{"compound": "beta-Ga₂O₃", "space_group": "C2/m", "system": "V_Ga, charge +2, spin 3/2, on the Ga site with 4 O at a mean 1.84 Å, about C1 symmetry, nucleus: Ga with 6 O at 1.90 to 2.11 Å, 1.98 Å from the atom with the most spin", "method": "r2SCAN on HSE06 geometries", "remark": "a lower, rearranged state exists; the state is in doubt; the ground state is unsure", "quadrupole coupling eQVzz/h of ⁶⁹Ga [MHz]": 16.7, "net spin on the atom (in its Voronoi cell) [electrons]": -0.008}
{"compound": "Σ29 (423)[11-2] symmetric tilt grain boundary in bcc Nb", "method": "RPBE", "remark": "not checked against measurements", "work of separation [J/m²]": 3.34}
{"compound": "gas-phase dissociative ionization e⁻ + Ru(EtCp) → Ru⁺ + EtCp + 2 e⁻", "method": "r2SCAN-D4//ωB97X-D3(BJ)", "remark": "not checked against measurements; an atom's spin-orbit lowering may be too small", "thermochemical threshold energy at 0 K [eV]": 10.60}
{"compound": "H-covered InN(0001)", "system": "reaction GaCH3(g) + H* → GaH(CH3)* (insertion in a surface bond) at a surface In atom, H on three top atoms in four, 1.30 nm² cell", "method": "HSE06-D3(BJ)//r2SCAN+rVV10", "remark": "not checked against measurements", "activation barrier (from the adsorbed state) [eV]": 1.00, "transition-state energy (relative to the separated reactants) [eV]": -1.56, "reverse barrier [eV]": 0.48}
{"compound": "adsorbed O₂ on Co/Si-terminated CoSi₂(110)", "method": "detailed balance with unit sticking on RPBE//rev-vdW-DF2", "remark": "the same calculation in rev-vdW-DF2 missed its lab check on binding energies", "log10 of the desorption rate constant in s⁻¹ (200 °C)": -8.7, "log10 of the desorption rate constant in s⁻¹ (300 °C)": -4.4, "log10 of the desorption rate constant in s⁻¹ (400 °C)": -1.4}
{"compound": "pristine Mo(110)", "system": "ordered monolayer of the phosphonic acid C4H11O3P (R-PO(OH)2 → RPO3H* + ½ H2, R = butyl), 4.09 molecules per square nanometre, with 2 in the computational cell", "method": "rev-vdW-DF2", "number of gauche bonds in the tails [per cell]": 0, "mean number of bonds to the surface [per molecule]": 3, "mean bond length from the molecule's O to the surface's Mo [Å]": 2.28}
{"compound": "aqueous acid attack by H₃O⁺ on cluster-modeled Ga₂O₃ (Ga(OH)₂(H₂O)-OGa(OH)₂(H₂O)) with hydrolytic Ga-O bond rupture", "system": "hydrolysis in 1 M etchant with 3 extra explicit solvent waters", "method": "LC-ωPBE-D3(BJ)/SMD//B3LYP-D4", "remark": "this method missed its lab check; the change with temperature is unreliable; the metal has fewer neighbors than in many solids, so may react far more easily than its film; the metal may hold too few waters; ωB97M-V's barriers on metals are below measured ones; forms with a further bridge, which can be much lower, were left out", "log10 of the Eyring rate per bond in s⁻¹ (80 °C, 1 mol/L of etchant)": 7.1, "log10 of the Eyring rate per bond in s⁻¹ (160 °C, 1 mol/L of etchant)": 5.9}
{"compound": "V_O near the interface of orthorhombic Hf₀.₅Zr₀.₅O₂ with its (100) face on amorphous SiO₂", "system": "interface 1 + 1.8 Å into o-Hf₀.₅Zr₀.₅O₂, 2 hafnium + 1 zirconium neighbours", "method": "HSE06 hybrid DFT", "remark": "one site in one model; this method missed its lab check", "isotropic Zr-91 hyperfine coupling of the atom with the most spin (charge state -1) [MHz]": 48.6}
{"compound": "two-atom system of uncharged Co and W in free space", "system": "classical trajectories on the repulsive branch of the lowest potential curve found, at the stated c.m. energy", "method": "scalar-relativistic ωB97M-V", "remark": "not checked against measurements", "momentum-transfer cross section (at 100 eV) [Å²]": 3.89, "momentum-transfer cross section (at 300 eV) [Å²]": 2.60, "momentum-transfer cross section (at 1000 eV) [Å²]": 1.54, "momentum-transfer cross section (at 3000 eV) [Å²]": 0.867}
{"compound": "Y/Sb co-substituted anatase TiO₂ with 1 Y and 1 Sb on the Ti sublattice per 8 f.u.", "system": "lowest-energy configuration found, relaxed to zero stress, space group P1, parent anatase axes with a ≤ b, single domain at 0 K and constant strain", "method": "DFT (PBEsol)", "remark": "the same calculation in r2SCAN+rVV10 missed its lab check; functionals disagree on whether it's polar; the cell is polar, so this may be a frozen ferroelectric's response", "lowest principal static permittivity": 20.3, "middle principal static permittivity": 40.0, "highest principal static permittivity": 56.8}
{"compound": "bare Cu(111) surface", "system": "HfCl4 adsorbed on a full inhibitor layer of 3-hexyne (bound by hexyne → C6H9* + ½ H2; 2.7 per nm²), A = 1.48 nm² per cell", "method": "r2SCAN+rVV10", "remark": "not checked against measurements; the inhibitors move aside, over an unknown barrier", "molecular adsorption energy (negative if bound) [eV]": -0.96}
{"compound": "tetragonal HfO₂ (P42/nmc)", "system": "epitaxially strained to the (101) plane of the polar phase at 0% biaxial strain, in its own lowest-energy orientation", "method": "HSE06 on r2SCAN+rVV10 geometries", "remark": "not checked against measurements", "computed band gap [eV]": 6.37}
{"compound": "amorphous In-Ga-Zn oxide (In:Ga:Zn = 1:1:4)", "system": "Zn atom (bonded to 4 O; 3.09 Å from the defect) at an O vacancy (charge +2; the missing O was bonded to 1 In, 1 Ga and 1 Zn; nearest metals In at 2.2 Å, Zn at 2.3 Å, Ga at 2.8 Å, Zn at 3.1 Å and Zn at 3.4 Å)", "method": "r2SCAN meta-GGA", "remark": "not checked against measurements; a learned potential made the glass; without the cell's charged background, about 0.2 eV higher per unit of positive charge; with the core hole its sign may differ", "initial-state Zn 1s binding-energy shift (relative to its element's mean in the defect-free film) [eV]": 0.20, "initial-state Zn 1s binding-energy shift (relative to the same atom without the defect) [eV]": 0.12}
{"compound": "Ti-doped antipolar orthorhombic Pbca HfO₂ with 3.12% of the cation sites occupied by Ti", "system": "no applied stress, one SQS realization with cell contents Hf₃₁TiO₆₄", "method": "DFT (PBEsol)", "remark": "not checked against measurements", "shortest edge of the pseudocubic cell [Å]": 4.981, "middle edge of the pseudocubic cell [Å]": 5.038, "longest edge of the pseudocubic cell [Å]": 5.210}
{"compound": "MoO(OH)Cl₂* → MoOCl₂* + OH* on Si-terminated Mo₅Si₃(110)", "method": "r2SCAN+rVV10//rev-vdW-DF2", "remark": "this method puts whole depositions too far uphill; a bond is so stretched that an adsorbate may be little more than its pieces", "reaction energy (each species adsorbed separately) [eV]": -0.14}
{"compound": "I⁻ production by DEA to gas-phase RuI₃ with RuI₂ as the neutral fragment", "method": "B2GP-PLYP-D3(BJ)//ωB97X-D3(BJ)", "remark": "not checked against measurements", "thermochemical threshold energy at 0 K [eV]": -1.07}